DFT results

When a complex of a tantalum-for-hafnium substitution and a nitrogen-for-oxygen substitution in baddeleyite-type HfO2 (q = 0, 4-coordinate O site, point group C1) is calculated with PBEsol at r²SCAN's lattice, the length of the defect's N-Ta bond is 1.983 Å.

When N on O's site next to Ta on Hf's site in HfZrO4 in Pc (polar orthorhombic phase, Hf and Zr in alternate (001) planes, charge 0, at a 4-fold site of O, C1 symmetry) is calculated with PBEsol at r²SCAN's lattice, the length of the defect's N-Ta bond is 1.980 Å.